Crystal  Space group  Case  Method  Remark  Result
Ba₃MnTa₂O₉  P-3m1  -  r2SCAN+U  -  bulk modulus K 147 GPa
YNbPd2Se5  Pmm2  -  r2SCAN+rVV10  the magnetic order is undecided  site magnetic moment (max.) 0.28 Bohr magnetons; saturation magnetic polarisation Js 0.00 T; magnitude of the spin polarisation P at the Fermi energy 0.00 %; lowest energy among non-FM spin configurations, referenced to FM -3.6 meV per magnetic atom
Ba(O₂)₃  C2/c  (310) facet  r2SCAN  -  surface energy per unit area 0.15 J m⁻²
NaSrP  P4/nmm  -  BEEF-vdW  -  ρ_calc 3.00 g/cm3; decomposition energy (negative if stable) 23 meV per atom
Hf₂Ta₂HgSi  F222  (100) facet  r2SCAN  -  surface energy per unit area 2.19 J m⁻²
Co₂ZnB  P-6m2  -  r2SCAN  -  bulk modulus K 183 GPa
CoPt₂IrTe₆  R3m  -  r2SCAN+rVV10  -  calculated band gap 0.00 eV
HoMnPS  P-3m1  -  r2SCAN+rVV10  -  enthalpy of formation -1.47 eV/atom